{"formula": "HCrO2", "sg": "Pnma", "xc": "r²SCAN+rVV10", "remark": "doubtful: it includes the strain energy of another functional's geometry", "energy relative to the Cmcm structure [meV/atom]": -42.82}